{"compound": "monoclinic Ag4SiGeS6", "space_group": "Cm, No. 8", "method": "r2SCAN meta-GGA", "remark": "without LO-TO splitting", "highest phonon wavenumber at q = 0 (without LO–TO splitting) [1/cm]": 568}
{"compound": "trigonal Hf2C", "space_group": "P-31m, No. 162", "method": "PET-OMat-S (machine-learned potential)", "remark": "without LO-TO splitting", "highest phonon wavenumber at q = 0 (without LO–TO splitting) [1/cm]": 598}
{"compound": "rhombohedral PtZrF6", "space_group": "R-3, No. 148", "method": "r2SCAN meta-GGA", "remark": "doubtful: the cell's symmetry or starting geometry may have kept it from a lower structure; without LO-TO splitting", "highest phonon wavenumber at q = 0 (without LO–TO splitting) [1/cm]": 632}
{"compound": "cubic VRu2Si", "space_group": "Fm-3m, No. 225", "method": "HSE06 hybrid DFT", "remark": "not the ground state; without LO-TO splitting", "highest phonon wavenumber at q = 0 (without LO–TO splitting) [1/cm]": 297}